DFT results

diamond cubic silicon in Fd-3m, point defect Be_Si, charge -1, spin 1/2, about C3v symmetry, nucleus: Si with 4 Si at 2.36 Å, 7.6 Å from the atom with the most spin, mean of 3 alike | r2SCAN on HSE06 geometries (remark: probably depends on the cell's size) | Voronoi spin population of the atom: 0.009 electrons